Simulation summary

compound, symmetry, system, experimental value, theory, remark, result
InAl2P2N, Imm2, -, -, PBEsol+D3(BJ), -, mean electron mass 0.16 m_e
HfPtGa, No. 194, -, -, optB86b-vdW, -, volume 16.7 Å³/atom
KAgAlF₆, No. 5, -, -, r²SCAN+SOC, -, volume 15.8 Å³/atom
Ti₆Nb₃NiPd₂, No. 65, -, -, HSE, -, energy of formation -0.27 eV/atom
ordered Ba₀.₅Ca₀.₅, No. 123, -, -, r²SCAN, -, "resistivity times mean free path, ρλ (in the basal plane) 24.95 10⁻¹⁶ Ω m²; resistivity times mean free path, ρλ (along c) 24.40 10⁻¹⁶ Ω m²"
Zr₂GaC, No. 194, -, -, HSE, doubtful: it includes the strain energy of another functional's geometry, energy of formation -0.88 eV/atom
MnNi₅, No. 65, [100]–[010] shear strain: +3.38%, -, r²SCAN, -, density of states within about 0.2 eV of the Fermi level 0.670 states/eV per atom; spin polarisation near the Fermi level -55.35 %; largest spin moment on one atom 3.609 μB; energy relative to the unstrained cell 5.696 meV/atom; shear stress 4.849 GPa
rutile germania, No. 136, -, band gap 4.68 eV (rutile), QSGW, -, calculated band gap 5.28 eV